First-principles data

[DFT (r2SCAN)] MoP in P-6m2, free-standing 1.58 nm diameter [2-1-10] nanowire, 44 atoms per repeat, as Mo22P22 (remark: magnetic here, unlike the bulk, perhaps spuriously; functionals differ widely on its moments): highest atom-resolved magnetic moment = 0.82 μ_B, minimum atomic magnetic moment m_min (negative when opposite to the largest moment) = -0.59 μ_B, net magnetic moment per 44-atom cell (sum of atomic moments) = 0.93 μ_B
[RPBE on rescaled r²SCAN geometries] cubic Cu in Fm-3m, no. 225, B-Cl pair (interstitial B and Cl on Cu's site), 108-site supercell, 3.97 Å apart, sharing 1 host neighbour, B beside 6 Cu (remark: not checked against measurements; the lone B has another site of nearly the same energy): binding energy of the complex (positive if association is favoured) = 0.024 eV
[HISS] nitrogen substituting for oxygen in amorphous indium gallium zinc oxide (In:Ga:Zn = 2:2:1), at an O site originally bonded to In at 2.10 Å, In at 2.11 Å, In at 2.16 Å, In at 2.65 Å, Fermi level at the conduction band minimum, against ½N2 and ½O2 (remark: a learned potential made the glass; not checked against measurements, and a related check on crystals missed; one site in one model): ΔE_f (charge +1) = 6.33 eV, ΔE_f (charge -1) = 3.22 eV
[ωB97M-V/C-PCM//B3LYP-D4] H3PO4-facilitated splitting of the Si–N linkage of Si(NH2)3-NH2 (a molecular model of silicon nitride) by water in aqueous media, 3 further explicit waters, etchant at 1 mol/L, an alternative to the lowest path found, associative path (remark: this method missed its lab check; ωB97M-V's Si-N barriers are far below those from measured etch rates): Gibbs free energy barrier at 25 °C (largest rise from the reactants or any preceding minimum) = 52.3 kJ mol⁻¹
[RPBE + defect scattering theory] orthorhombic PtSi in Pnma, no. 62, point defect Ni_Pt (remark: not checked against measurements; the crystal distorts easily, so it may depend on the cell; spin-orbit coupling would change it): direction-averaged residual resistivity per atomic percent in the dilute limit = 4.36 μΩ cm per at.%
[r²SCAN with semicore states] a-InGaZnO (In:Ga:Zn = 4:2:3), O atom (bonded to 3 In and 1 Zn at 2.06 to 2.29 Å), defect-free, quenched sample 5 (remark: such values missed their lab check; a learned potential made the glass; the sign means little, as η is near 1): oxygen-17 quadrupolar coupling C_Q = -2.38 MHz
[ωB97M-V/SMD//B3LYP-D4] second transition state in the aqueous cleavage of the Ti-N bond of Ti(OH)3-NH2 (a cluster model of the oxidised surface of a nitride of Ti) by HF, 3 further explicit waters, etchant at 1 mol/L, a path on which the metal first binds the new group; at this point: Ti-N breaks: Ti(central)–N(leaving) Wiberg index = 0.06, intrinsic atomic orbital (IAO) charge on the Ti center = 1.55 e, IAO charge on the leaving N = -0.86 e
[transition-state theory on r²SCAN+rVV10] bare W(110) slab, reaction [C2H3O2]* + AlMe2(OiPr) → Me* + [C2H3O2]AlMe(OiPr)* (AlMe2(OiPr) = isopropoxodimethylaluminium) at a full inhibitor layer of acetic acid (bound by AcOH → C2H3O2* + ½ H2; 7.4 per nm²), less one molecule per cell,, 1.48 nm² cell, gas at 10 Pa (remark: not checked against measurements; with estimated vibrations): log10 of the pre-exponential factor for the reaction from the adsorbed state in s⁻¹ at 250 °C = 10.7, log10 k_fwd (k_fwd in s⁻¹, adsorbed reactant) at 250 °C = -8.7
[rev-vdW-DF2] Br-transfer step from adsorbed SiBr3 to the Mo(321) surface, SiBr3* → SiBr2* + Br* (remark: a reactant or product has no intact minimum; further bonds break past the saddle): Si-Br bond length in the transition state (breaking bond) = 2.60 Å, modulus of the imaginary harmonic frequency of the transition structure on a rigid slab = 84 cm-1, transition-state net Bader charge of the adsorbate = -0.81 e, ZPE(TS) − ZPE(reactant state) = -0.01 eV
[hybrid DFT (HSE06)] Ga2O3 in the amorphous phase, O vacancy holding one H (charge 0; as H on metal; the missing O was bonded to 3 Ga; nearest metals Ga at 1.4 Å, Ga at 1.8 Å, Ga at 2.6 Å, Ga at 3.4 Å and Ga at 3.5 Å) (remark: not checked against measurements; a learned potential made the glass): relative energy referenced to the average of the two adjacent charge states (if positive, not stable at any Fermi level) = 1.15 eV
[r²SCAN-D4//ωB97X-D3(BJ)] gas-phase protolysis CoCp2 + HI → CoCpI + CpH (remark: the same calculation in ωB97M-V missed its lab check on activation energies): Δ‡H at 298 K (quartet path, vs. separated reactants) = 84.3 kJ mol⁻¹
[r²SCAN+rVV10] dried amorphous SiO2, with strained, exposed Si and 1.4 free OH per nm², N atom (in C9H17N2Zr; bonded to 2 C and Zr; N-C 1.44 to 1.45 Å, N-Zr 2.05 Å) of reacted ZrCp(NMe2)3 (split into C9H17N2Zr (on O) and C2H6N (on Si)), coverage 0.69 per nm² (remark: one small patch, and a learned potential made the glass; the surface is metastable, as it has a lower form; other products may be lower): z coordinate relative to the highest non-hydrogen atom of the slab without adsorbate = 1.8 Å